low-density non-crystalline InGaZnO₄ (mass density 5.24 g/cm³), Zn atom (bonded to 4 O at 1.89 to 2.18 Å), no defects, quench #3 | LAK on r2SCAN geometries (remark: such values missed their lab check; a learned potential made the glass) | ⁶⁷Zn quadrupole coupling constant (C_Q): 28.6 MHz
amorphous phase of In-Ga-Zn-O with 1:1:4 cation stoichiometry, Zn atom (bonded to 4 O; 3.69 Å from the defect) at interstitial H (charge -1; as a hydroxyl; nearest metals Zn at 2.4 Å, Zn at 2.4 Å, Ga at 3.1 Å, In at 3.4 Å and Ga at 3.4 Å) | LAK on r2SCAN geometries (remark: such values missed their lab check; a learned potential made the glass; metals trap two of the electrons, and in HSE06 such forms are almost never as stable as charge +1) | ⁶⁷Zn quadrupole coupling constant (C_Q): -17.4 MHz
amorphous In-Ga-Zn oxide (In:Ga:Zn = 1:3:6), Zn atom (bonded to 4 O; 2.85 Å from the defect) at interstitial H (charge +1; as a hydroxyl; nearest metals Ga at 2.4 Å, In at 2.6 Å, In at 2.6 Å, Zn at 2.7 Å and Zn at 2.9 Å) | r²SCAN (remark: such values missed their lab check; a learned potential made the glass) | ⁶⁷Zn quadrupole coupling constant (C_Q): -21.0 MHz | EFG tensor asymmetry: 0.86
non-crystalline Ga-Zn oxide of metal composition Ga:Zn = 1:5, Zn atom (bonded to 4 O; 3.68 Å from the defect) at interstitial H (charge -1; as H on metal; nearest metals Zn at 1.6 Å, Zn at 2.7 Å, Zn at 2.8 Å, Zn at 3.0 Å and Zn at 3.2 Å) | r²SCAN (remark: such values missed their lab check; a learned potential made the glass; usually not the lowest form at this charge; includes a lasting rearrangement of the glass) | ⁶⁷Zn quadrupole coupling constant (C_Q): 21.0 MHz | EFG tensor asymmetry: 0.24
amorphous phase of In-Ga-Zn-O with 2:1:1 cation stoichiometry, Zn atom (bonded to 4 O; 3.00 Å from the defect) at an O vacancy (charge 0; the missing O was bonded to 1 Ga and 2 Zn; nearest metals Ga at 1.6 Å, Zn at 1.6 Å, Zn at 2.8 Å, Zn at 3.0 Å and Zn at 3.3 Å) | LAK on r2SCAN geometries (remark: such values missed their lab check; a learned potential made the glass) | ⁶⁷Zn quadrupole coupling constant (C_Q): -20.3 MHz
non-crystalline In-Zn oxide of metal composition In:Zn = 1:5, Zn atom (bonded to 4 O; 2.82 Å from the defect) at interstitial H (charge -1; as a hydroxyl; nearest metals Zn at 2.4 Å, Zn at 2.4 Å, Zn at 2.6 Å, Zn at 2.8 Å and Zn at 2.9 Å) | HSE06 on r2SCAN geometries (remark: such values missed their lab check; a learned potential made the glass; it may ionize in a larger cell; metals trap two of the electrons, and in HSE06 such forms are almost never as stable as charge +1; includes a lasting rearrangement of the glass) | ⁶⁷Zn quadrupole coupling constant (C_Q): 10.5 MHz
amorphous In-Zn oxide (In:Zn = 1:3), Zn atom (neighbours O at 1.89, 1.92, 2.05 and 2.32 Å; nearest metal Zn at 2.83 Å; 2.7 Å from the defect) at an O vacancy (charge +2; the missing O was bonded to 1 In and 3 Zn; nearest metals Zn at 1.9 Å, In at 2.6 Å, Zn at 2.7 Å, Zn at 2.7 Å and Zn at 3.1 Å) | LAK on r2SCAN geometries (remark: such values missed their lab check; a learned potential made the glass; the sign means little, as η is near 1) | ⁶⁷Zn quadrupole coupling constant (C_Q): -29.7 MHz | EFG tensor asymmetry: 1
non-crystalline In-Zn oxide of metal composition In:Zn = 1:1, Zn atom (bonded to 4 O at 1.93 to 1.98 Å), no defects, quench #4 | HSE06 on r2SCAN geometries (remark: such values missed their lab check; a learned potential made the glass) | ⁶⁷Zn quadrupole coupling constant (C_Q): 18.7 MHz